Simulation summary

Compound; Space group; Case; Method; γ_surf [J/m^2]
Gd3Ni8Sn4 intermetallic; #186; (10-10) surface; r2SCAN; 1.4